DFT results

Within RPBE+D3, LiF (+1% (001) biaxial strain) is found to have an energy relative to the unstrained structure of 0.129 meV/atom and an average in-plane stress (tensile positive) of 0.975 GPa. Sm2YCdZn4 in R-3m (-3% uniaxial strain along [0001]) was studied in PET-OMat-S (machine-learned potential), where its volume equals 22.1 A^3/atom. L21 NbFe2Al was studied in SevenNet-0 (machine-learned potential), where its lowest q = 0 optical phonon frequency ν_opt (minus sign if imaginary) equals 152.6 cm^-1. Within CHGNet 0.3.0 (machine-learned potential), PdNi3 in P4/mmm (uniaxial strain ∥ [110]: -3.6%) is found to have a volume of 12.0 A^3/atom. NiVTe4 in P2_1/m (uniaxial strain ∥ [010]: +1.2%) was studied in GGA-PBE, where its density of states within about 0.4 eV of the Fermi energy equals 0.573 states/eV per atom. Within r²SCAN, Sr2AlNbO6 in P4/mmm (ε = +1.5% along [100], all other strain components zero) (remark: doubtful) is found to have a hole effective mass mh* harmonically averaged over directions of 1.277 m₀. ScInN2 in C2/m was studied in SevenNet-l3i5 (machine-learned potential), where its enthalpy of formation equals -0.82 eV per atom. Within GGA-PBE, a sheet of HfZrS4 (+3.6% uniaxial strain along a shortest lattice vector) is found to have an energy relative to the unstrained structure of 10.96 meV/atom and a σ2D (uniaxial, tensile positive) of 2.446 N/m. GeSi3O8 in P2/m (+2% uniaxial strain along [100]) was studied in GGA-PBEsol, where its volume equals 8.3 A^3/atom. Within SevenNet-0 (machine-learned potential), Al3Mn in Pm-3m is found to have a lowest q = 0 optical phonon frequency ν_opt (minus sign if imaginary) of 139.1 cm^-1. A two-dimensional structure of PtAsF (uniaxial ΔL/L0 = +3% along the in-plane direction orthogonal to a shortest lattice vector) was studied in LDA (remark: doubtful), where its IP equals 6.32 eV. Within GGA-PBEsol, InGa2P3 in P3m1 (+1.5% biaxial strain in the (0001) plane, other dimensions held) (remark: without LO-TO splitting) is found to have an ω_max(Γ) of 358 cm^-1. Li3Al2NiO6 in C2/m was studied in LDA+U, where its net spin moment equals 0.08 μB per atom. ordered Ni2Ge0.5Si0.5 in P-6m2 was studied in LDA (VWN), where its density of states within about 0.2 eV of the Fermi energy equals 0.589 states/eV per atom. ordered Sn0.25Si0.75O2 in P3m1 (at the lattice parameters of GeSi3O8) was studied in GGA-PBEsol, where its me* equals 0.78 m₀. Si2GeN4 in P2_1/m (uniaxial strain ∥ [100]: -1%) was studied in PET-OMat-S (machine-learned potential), where its energy relative to the unstrained structure equals 0.918 meV/atom and its uniaxial stress (tension positive) equals -2.563 GPa.